HSE06 on r2SCAN geometries gives an O atom (bonded to 2 In and 1 Ga; 3.81 Å from the defect) at interstitial H (charge -1; as a hydroxyl; nearest metals Zn at 2.6 Å, Zn at 2.7 Å, In at 2.7 Å, Ga at 3.0 Å and Zn at 3.2 Å) in amorphous oxide with a metal composition of In:Ga:Zn = 2:1:2 (remark: such values missed their lab check; a learned potential made the glass; it may ionize in a larger cell; metals trap two of the electrons, and in HSE06 such forms are almost never as stable as charge +1; includes a lasting rearrangement of the glass) a nuclear quadrupole coupling constant C_Q of ¹⁷O of 4.65 MHz.
HSE06 on r2SCAN geometries predicts that an O atom (bonded to 2 In and 1 Ga; 2.91 Å from the defect) at interstitial H (charge -1; as H on metal; nearest metals In at 1.8 Å, In at 2.0 Å, Ga at 2.4 Å, Ga at 3.3 Å and Ga at 3.6 Å) in amorphous indium-gallium oxide (2:1 In:Ga) (remark: such values missed their lab check; a learned potential made the glass; usually not the lowest form at this charge) has a nuclear quadrupole coupling constant C_Q of ¹⁷O of 5.65 MHz.